* magnesium silver aluminum telluride (Mg₂AgAlTe₄) [I4̄2m, No. 121]: PET-OMAD-S (machine-learned potential) lowest optical phonon at the zone centre (negative if imaginary) 40.36 cm⁻¹
* In4AlAs4Sb [Imm2]: DFT (r2SCAN) lowest optical phonon at the zone centre (negative if imaginary) 37.41 cm⁻¹
* lead scandium oxide (Pb₂Sc₂O₅) [C2/m, No. 12]: MACE-MPA-0 (machine-learned potential) lowest optical phonon at the zone centre (negative if imaginary) -27.64 cm⁻¹
* calcium zirconium oxide (Ca₄Zr₃O₁₀) [I4/mmm, No. 139]: rigid-ion Morse (force field) lowest optical phonon at the zone centre (negative if imaginary) -97.75 cm⁻¹